Calculated properties

Task: estimate the DD-RSH-CAM result for Rb3TlCl4 [No. 139] ((100)-plane biaxial strain: +3%, cell clamped out of plane).
Answer: calculated E_gap 6.71 eV

Task: estimate the r2SCAN+rVV10 result for CdTiTeO6 [No. 149].
Answer: electron effective mass m* 0.51 m_0

Q: What does r2SCAN give for TaIrGe [No. 187]?
A: The ρ(300 K) is 21.3 uOhm cm.

Task: estimate the SCAN result for VO3 [No. 182] (remark: doubtful: the run may have ended in a false, metastable or unconverged electronic or spin state).
Answer: net magnetization 0.00 μ_B/atom

Q: What does EAM (force field) give for Ta3Mo [No. 123]?
A: The average volume per atom is 17.3 Å³ per atom.

Task: estimate the MACE-MPA-0 (machine-learned potential) result for ordered Pb2ZnS1.5Se1.5 [No. 12].
Answer: average volume per atom 27.4 Å³ per atom

Q: What does WC give for NaGeSb [No. 156]?
A: The bulk modulus K is 30 GPa.

Q: What does PBEsol give for La6MoO12 [No. 148] ((10-10) plane strained biaxially by -0.75%) (remark: without LO-TO splitting)?
A: The highest-frequency Γ mode without LO–TO splitting is 718 cm⁻¹.

Q: What does LDA give for PtH2Br2 [No. 65] (remark: without LO-TO splitting)?
A: The highest-frequency Γ mode without LO–TO splitting is 1987 cm⁻¹.

Q: What does GFN1-xTB (tight binding) give for NaAg4Cl5 [I4/mmm] (+0.75% uniaxial strain along [001])?
A: The average volume per atom is 21.3 Å³ per atom.

Task: estimate the HISS+SOC result for Au3InSnBi [R3] (+5.4% shear strain between [11-20] and [1-100]).
Answer: calculated E_gap 0.00 eV

Task: estimate the PBEsol result for Y2AsBi [No. 129] (remark: doubtful: the cell is unstable against strain in DFT).
Answer: elastic constant C11 -110.2 GPa, elastic constant C12 203.0 GPa, elastic constant C13 29.51 GPa, elastic constant C33 76.57 GPa and elastic constant C44 -2.54 GPa